1. MnTi in Pm-3m: DFT (r2SCAN) mass density 6.14 g/cm^3, ΔE vs. competing phases -21 meV atom⁻¹, cohesive energy of the solid 4.08 eV/atom, density of states at the Fermi energy 0.87 per eV per atom
2. AlZnAg6 in P-6m2: DFT (r2SCAN) mass density 9.29 g/cm^3, ΔE vs. competing phases 31 meV atom⁻¹, cohesive energy of the solid 2.81 eV/atom, density of states at the Fermi energy 0.29 per eV per atom
3. Ba4OCl6 in P6_3mc: DFT (r2SCAN) mass density 3.91 g/cm^3, ΔE vs. competing phases -40 meV atom⁻¹, cohesive energy of the solid 4.69 eV/atom [experiment: density = 4.01 g/cm³ (single crystal, X-ray density, X-ray diffraction)]
4. Ba3Si4P6 in P2_1/m: DFT (r2SCAN) mass density 3.72 g/cm^3, ΔE vs. competing phases -2 meV atom⁻¹, cohesive energy of the solid 4.29 eV/atom
5. ReN2 in P2_1/c: DFT (r2SCAN) mass density 13.26 g/cm^3, ΔE vs. competing phases 87 meV atom⁻¹, cohesive energy of the solid 5.61 eV/atom, density of states at the Fermi energy 0.03 per eV per atom
6. Ga5CoHf in P4/mmm: DFT (r2SCAN) mass density 8.88 g/cm^3, ΔE vs. competing phases -20 meV atom⁻¹, cohesive energy of the solid 3.96 eV/atom, density of states at the Fermi energy 0.32 per eV per atom
7. CrVO4-type VPO4: r²SCAN+U mass density 3.75 g/cm^3, ΔE vs. competing phases -46 meV atom⁻¹
8. Si3As4 in P-43m: r²SCAN+rVV10 mass density 4.27 g/cm^3, ΔE vs. competing phases 53 meV atom⁻¹, cohesive energy of the solid 3.87 eV/atom
9. Ti2Mn3Li5O10 in P-1: r²SCAN+U mass density 4.01 g/cm^3, ΔE vs. competing phases 24 meV atom⁻¹
10. GaRhLi2 in F-43m: DFT (r2SCAN) mass density 5.91 g/cm^3, ΔE vs. competing phases -45 meV atom⁻¹, cohesive energy of the solid 3.35 eV/atom, density of states at the Fermi energy 0.31 per eV per atom
11. PaYO4 in I4_1/amd: DFT (r2SCAN) mass density 8.26 g/cm^3, ΔE vs. competing phases -156 meV atom⁻¹, cohesive energy of the solid 7.66 eV/atom
12. TlAuCa in Pnma: DFT (r2SCAN) mass density 9.88 g/cm^3, ΔE vs. competing phases 10 meV atom⁻¹, cohesive energy of the solid 3.13 eV/atom, density of states at the Fermi energy 0.49 per eV per atom
13. Na2C2O4 in P21/c: r²SCAN+rVV10 mass density 2.45 g/cm^3, ΔE vs. competing phases 23 meV atom⁻¹, cohesive energy of the solid 5.31 eV/atom
14. ordered InAs0.75P0.25 in P-43m: r²SCAN+rVV10 mass density 5.41 g/cm^3, ΔE vs. competing phases 3 meV atom⁻¹, cohesive energy of the solid 3.27 eV/atom
15. RuSr3NaO6 in R-3c: DFT (r2SCAN) mass density 5.20 g/cm^3, ΔE vs. competing phases -86 meV atom⁻¹, cohesive energy of the solid 5.14 eV/atom
16. InSb3Se6 in P2_1/m: r²SCAN+rVV10 mass density 5.67 g/cm^3, ΔE vs. competing phases 32 meV atom⁻¹, cohesive energy of the solid 3.08 eV/atom
17. Bi2Sr2LiO6 in P2_1: DFT (r2SCAN) mass density 6.88 g/cm^3, cohesive energy of the solid 4.38 eV/atom, density of states at the Fermi energy 0.167 per eV per atom
18. ErNiO3 in Pnma: DFT (r2SCAN) mass density 8.84 g/cm^3, ΔE vs. competing phases -50 meV atom⁻¹
19. BaRh2Ge2 in P21/c: DFT (r2SCAN) mass density 7.44 g/cm^3, ΔE vs. competing phases 16 meV atom⁻¹, cohesive energy of the solid 4.94 eV/atom, density of states at the Fermi energy 0.35 per eV per atom
20. ordered SiSe0.5S0.5 in P2_1/m: r²SCAN+rVV10 mass density 3.41 g/cm^3, ΔE vs. competing phases 259 meV atom⁻¹, cohesive energy of the solid 4.07 eV/atom, density of states at the Fermi energy 0.04 per eV per atom
21. CuNaSe2 in Pnnm: DFT (r2SCAN) mass density 4.49 g/cm^3, ΔE vs. competing phases 11 meV atom⁻¹, cohesive energy of the solid 3.11 eV/atom
22. CrBa3Se5 in P6_3/mcm: DFT (r2SCAN) mass density 5.64 g/cm^3, ΔE vs. competing phases 53 meV atom⁻¹, cohesive energy of the solid 4.26 eV/atom, density of states at the Fermi energy 0.07 per eV per atom
23. chalcopyrite-type BeSiP2: DFT (r2SCAN) mass density 2.46 g/cm^3, ΔE vs. competing phases -153 meV atom⁻¹, cohesive energy of the solid 4.26 eV/atom
24. RhNiSr2 in R3m: DFT (r2SCAN) mass density 4.55 g/cm^3, ΔE vs. competing phases -34 meV atom⁻¹, cohesive energy of the solid 3.61 eV/atom, density of states at the Fermi energy 1.09 per eV per atom
25. calcite-type ScBO3 in R-3c: DFT (r2SCAN) mass density 3.44 g/cm^3, ΔE vs. competing phases -18 meV atom⁻¹, cohesive energy of the solid 7.02 eV/atom [experiment: density = 3.45 g/cm³ (calcite type)]
26. AlMg2AgSe4 in I-42m: r²SCAN+rVV10 mass density 4.12 g/cm^3, ΔE vs. competing phases 10 meV atom⁻¹, cohesive energy of the solid 3.75 eV/atom
27. BeGeN2 in Pna2_1: r²SCAN+rVV10 mass density 4.95 g/cm^3, ΔE vs. competing phases -177 meV atom⁻¹, cohesive energy of the solid 5.19 eV/atom
28. GaTa3C in Cmcm: DFT (r2SCAN) mass density 14.23 g/cm^3, ΔE vs. competing phases 4 meV atom⁻¹, cohesive energy of the solid 7.42 eV/atom, density of states at the Fermi energy 0.38 per eV per atom
29. Pd5PbAs in P4/mmm: DFT (r2SCAN) mass density 11.52 g/cm^3, ΔE vs. competing phases -25 meV atom⁻¹, cohesive energy of the solid 4.11 eV/atom, density of states at the Fermi energy 0.42 per eV per atom
30. barium monoferrite (Fe2BaS4): DFT (r2SCAN) mass density 3.90 g/cm^3, ΔE vs. competing phases 9 meV atom⁻¹, cohesive energy of the solid 4.48 eV/atom
31. ErPtSi in Pnma: DFT (r2SCAN) mass density 11.92 g/cm^3, ΔE vs. competing phases 8 meV atom⁻¹, density of states at the Fermi energy 0.39 per eV per atom
32. Mn3Na2O7 in P-1: DFT (r2SCAN) mass density 3.98 g/cm^3, ΔE vs. competing phases -63 meV atom⁻¹, cohesive energy of the solid 4.71 eV/atom